DFT results

formula  space group  case  method  remark  result
Sr2Pt3InGe4  P-4m2, #115  neutral vacancy on the strontium sublattice (V_Sr), pure-element reservoirs, 30-atom supercell  DFT-PBEsol  -  defect formation enthalpy ΔHf 3.75 eV
La2PdGe2  C2/m  (010) surface, 6.6 Å film  hybrid DFT (HSE06)  doubtful: it includes the strain energy of another functional's geometry  surface energy 1.25 J/m2